First-principles data

| Formula | Functional | Remark | κAF(300 K) [W/(m·K)] | Thermal diffusivity (300 K) [mm²/s] |
|---|---|---|---|---|
| a-Se₇₀Ge₂₅S₅ | r²SCAN+rVV10 | a learned potential made the glass; this method failed its lab check; its conductivities tend to be low | 0.132 | 0.107 |
| amorphous La₂O₃/Al₂O₃-doped SiO₂ (12.4 mol% La₂O₃ and 5.9 mol% Al₂O₃) | r²SCAN+rVV10 | a learned potential made the glass; this method failed its lab check; its conductivities tend to be low | 0.731 | 0.385 |
| a-Se₇₄Te₂₀Ge₆ | r²SCAN+rVV10 | a learned potential made the glass; this method failed its lab check; its conductivities tend to be low | 0.138 | 0.110 |
| a-SnO₂-Ga₂O₃-ZnO (24.2 mol% Ga₂O₃ and 12.4 mol% ZnO, balance SnO₂) | r²SCAN+rVV10 | a learned potential made the glass; this method failed its lab check; its conductivities tend to be low | 0.823 | 0.328 |